crystal, space group, case, theory, remark, ⁸⁹Y isotropic hyperfine coupling constant [MHz], A_dip(⁸⁹Y) (A∥ = A_iso + 2A_dip) [MHz]
cubic Y2O3, Ia-3, "Ge on Y's site next to Si on Y's site, charge +1, spin 1/2, on the Y site with 6 O at a mean 2.28 Å and the Y site with 6 O at a mean 2.28 Å, about C1 symmetry, nucleus: Y with 6 O at 2.25 to 2.37 Å, 3.79 Å from the atom with the most spin", HSE06 hybrid DFT, this charge is never the stable one; the isotropic part lacks core polarization, -7.04, -0.79